DFT results

Compound & Space group & Theory & Result \\
\hline
Ba$_{6}$Y$_{2}$Fe$_{4}$O$_{15}$ & No. 13 & r²SCAN+U & free path beyond which half of the heat is carried at 300 K by the Boltzmann equation in r2SCAN+U 21.1 nm; share of the heat-carrying phonons' scattering that is by four-phonon collisions at 300 K by the Boltzmann equation in r2SCAN+U 12.8 % \\
Na$_{3}$Co$_{3}$MnO$_{8}$ & No. 166 & r²SCAN+U & free path beyond which half of the heat is carried at 300 K by the Boltzmann equation in r2SCAN+U 31.3 nm; share of the heat-carrying phonons' scattering that is by four-phonon collisions at 300 K by the Boltzmann equation in r2SCAN+U 8.0 % \\
ZnNi$_{9}$O$_{10}$ & No. 2 & r²SCAN+U & free path beyond which half of the heat is carried at 300 K by the Boltzmann equation in r2SCAN+U 89.2 nm; share of the heat-carrying phonons' scattering that is by four-phonon collisions at 300 K by the Boltzmann equation in r2SCAN+U 6.0 %; rise in the lattice thermal conductivity in r2SCAN+U at 300 K with one isotope of each element 2.6 % \\
Cu$_{2}$NiO$_{3}$ & No. 59 & r²SCAN+U & free path beyond which half of the heat is carried at 300 K by the Boltzmann equation in r2SCAN+U 107.4 nm; share of the heat-carrying phonons' scattering that is by four-phonon collisions at 300 K by the Boltzmann equation in r2SCAN+U 6.9 % \\
Li$_{4}$GaCr$_{3}$O$_{8}$ & No. 10 & r²SCAN+U & free path beyond which half of the heat is carried at 300 K by the Boltzmann equation in r2SCAN+U 27.9 nm; share of the heat-carrying phonons' scattering that is by four-phonon collisions at 300 K by the Boltzmann equation in r2SCAN+U 9.6 % \\
Gd2W4O15 & P21/c & r²SCAN+U & free path beyond which half of the heat is carried at 300 K by the Boltzmann equation in r2SCAN+U 17.2 nm; share of the heat-carrying phonons' scattering that is by four-phonon collisions at 300 K by the Boltzmann equation in r2SCAN+U 30.7 % \\
K$_{2}$CoV$_{2}$O$_{7}$ & No. 113 & r²SCAN+U & free path beyond which half of the heat is carried at 300 K by the Boltzmann equation in r2SCAN+U 8.5 nm; share of the heat-carrying phonons' scattering that is by four-phonon collisions at 300 K by the Boltzmann equation in r2SCAN+U 30.6 % \\
MnFeO$_{3}$ & No. 73 & r²SCAN+U & free path beyond which half of the heat is carried at 300 K by the Boltzmann equation in r2SCAN+U 81.7 nm; share of the heat-carrying phonons' scattering that is by four-phonon collisions at 300 K by the Boltzmann equation in r2SCAN+U 3.5 % \\